Calculations on alpha-Ca(BH4)2 in Fddd with DFT-r2SCAN yield an enthalpy of formation of -0.4 eV atom⁻¹.
Calculations on orthorhombic TiRhGa2 in Cmcm with DFT-r2SCAN yield an enthalpy of formation of -0.6 eV atom⁻¹.
With DFT-r2SCAN, we obtain for ZrRhPdPt in Pmmm an enthalpy of formation of -0.9 eV atom⁻¹.
Calculations on tetragonal Mg4TiPt5 in P4/mmm with DFT-r2SCAN yield an enthalpy of formation of -0.9 eV atom⁻¹.
With DFT-r2SCAN, we obtain for hexagonal NdTa7O19 (neodymium heptatantalate) in P-6c2 an enthalpy of formation of -3.2 eV atom⁻¹.
With r2SCAN+rVV10, we obtain for C23H16O in P-1 an enthalpy of formation of 0.0 eV atom⁻¹.
With DFT-r2SCAN, we obtain for monoclinic La2CrTaN5 in P21 an enthalpy of formation of -1.3 eV atom⁻¹.
Calculations on triclinic Cr(SO4)2 in P1 with r2SCAN+U yield an enthalpy of formation of -1.5 eV atom⁻¹.
Calculations on orthorhombic LaSn in Cmmm with DFT-r2SCAN yield an enthalpy of formation of -0.8 eV atom⁻¹.
Calculations on Y(SO4)(OH) in P21/c with DFT-r2SCAN yield an enthalpy of formation of -2.3 eV atom⁻¹.
Calculations on Y2IrPd3Ge4 in P4mm with DFT-r2SCAN yield an enthalpy of formation of -0.8 eV atom⁻¹.
Calculations on orthorhombic La3AgIn in Cmcm with DFT-r2SCAN yield an enthalpy of formation of -0.4 eV atom⁻¹.
Calculations on tetragonal Tl4Ru2OCl10 in I4/mmm with r2SCAN+rVV10 yield an enthalpy of formation of -1.1 eV atom⁻¹.
Calculations on WPd3Cu2 in P4/mmm with DFT-r2SCAN yield an enthalpy of formation of -0.1 eV atom⁻¹.
With r2SCAN+rVV10, we obtain for triclinic C18H14AuCl2PSe in P-1 an enthalpy of formation of 0.0 eV atom⁻¹.
Calculations on tetragonal CuFeCrO4 in P4122 with r2SCAN+U yield an enthalpy of formation of -1.7 eV atom⁻¹.
Calculations on tetragonal Cs2AgSrF6 in I4/mmm with DFT-r2SCAN yield an enthalpy of formation of -2.8 eV atom⁻¹.
Calculations on monoclinic Cs2(OH)At in P21/m with r2SCAN+rVV10 yield an enthalpy of formation of -1.5 eV atom⁻¹.
Calculations on monoclinic Ca2Mg3Pd2 in C2/m with DFT-r2SCAN yield an enthalpy of formation of -0.5 eV atom⁻¹.
Calculations on monoclinic La4Mg7Si6 in C2/m with DFT-r2SCAN yield an enthalpy of formation of -0.5 eV atom⁻¹.
With r2SCAN+U, we obtain for monoclinic Li4Cr3Ti3Sn2O16 in Cm an enthalpy of formation of -2.6 eV atom⁻¹.
Calculations on orthorhombic Sc3Co4Si4 in Immm with DFT-r2SCAN yield an enthalpy of formation of -0.7 eV atom⁻¹.
With DFT-r2SCAN, we obtain for tetragonal La2FeN2 in I4/mmm an enthalpy of formation of -1.2 eV atom⁻¹.
Calculations on orthorhombic Zr2Ir2Al in Immm with DFT-r2SCAN yield an enthalpy of formation of -0.9 eV atom⁻¹.